rocksaline MoMgN₂ by r2SCAN meta-GGA => specific heat capacity at 300 K 0.461 J/g·K
Te₂SeO₇ (Pmn2₁) by r2SCAN+rVV10 => E_form -0.94 eV atom⁻¹
zinc beryllium telluride ZnBe₂Te₃ (Cc) by r2SCAN meta-GGA => ε_inf 7.22, phonon contribution to the static permittivity 1.85, refraction index 2.69, optical anisotropy Δn 0.018, sub-gap reflectivity R 0.209, electronic part of the polarisability (α_el) 23.7 Å³ per formula unit
GaZnPS (R3m) by r2SCAN meta-GGA => one-dimensional r.m.s. amplitude of vibration of zinc atoms at 298 K 0.100 Å, one-dimensional r.m.s. amplitude of vibration of gallium atoms at 298 K 0.086 Å, one-dimensional r.m.s. amplitude of vibration of phosphorus atoms at 298 K 0.081 Å, one-dimensional r.m.s. amplitude of vibration of sulfur atoms at 298 K 0.086 Å
calcium gallium oxide CaGa₂O₄ (P2₁/c), at 300 K by r2SCAN meta-GGA => frequency below which phonons contribute 50% of κ_L in 100 nm grains 52 1/cm, frequency below which phonons contribute 90% of κ_L in 100 nm grains 222 1/cm
antifluorite Na₂O by r2SCAN meta-GGA => phonon cutoff frequency 449 1/cm, highest LO phonon frequency at Γ 449 1/cm, phonon band centre 243 1/cm, Θ_D from the first moment of the phonon DOS 467 K, largest phonon DOS gap 0 1/cm, zero-point energy correction 45.2 meV per atom
delta′-Ti₂N, at 600 K by r2SCAN meta-GGA => frequency below which phonons contribute 50% of κ_L in 100 nm grains 146 1/cm, frequency below which phonons contribute 90% of κ_L in 100 nm grains 251 1/cm
bismuth indium selenide Bi₄InSe₇ (P3̄m1) by PBEsol+SOC => plasma frequency along the a axis 2.1 eV, c-axis plasma frequency 1.4 eV
stannite-type GaZn₂CuSe₄ by r2SCAN meta-GGA => phonon cutoff frequency 260 1/cm, highest LO phonon frequency at Γ 260 1/cm, phonon band centre 155 1/cm, Θ_D from the first moment of the phonon DOS 297 K, largest phonon DOS gap 0 1/cm, zero-point energy correction 28.8 meV per atom
barium indium iridium oxide Ba₂InIrO₆ (C2/m) by r2SCAN meta-GGA => E_form -2.05 eV atom⁻¹
PtSi₃As₂ (P1), at 600 K by r2SCAN meta-GGA => frequency below which phonons contribute 50% of κ_L 60 1/cm, frequency below which phonons contribute 90% of κ_L 102 1/cm
HfGeSe (P4/nmm) by HSE06+SOC => intrinsic electron or hole concentration at 300 K 1.5e+20 cm^-3, intrinsic electron or hole concentration at 600 K 2.3e+20 cm^-3, intrinsic electron or hole concentration at 900 K 3.5e+20 cm^-3